DFT results

According to G₀W₀@HSE06 with spin-orbit coupling, monoclinic NaCdInBi$_{2}$ in P2/m (start: HSE06) has a margin of the class by G0W0 of 0.65 eV, an inversion energy by G0W0 (negative if inverted) of -0.97 eV and a lasting inversion energy by G0W0 of -0.65 eV.
At the G₀W₀@HSE06 with spin-orbit coupling level, hexagonal CaAuAs in P6$_{3}$/mmc (start: HSE06) shows a margin of the class by G0W0 of 1.04 eV.
At the G₀W₀@HSE06 with spin-orbit coupling level, rhombohedral CdGaBiSe in R3m (start: HSE06) shows a margin of the class by G0W0 of 0.52 eV.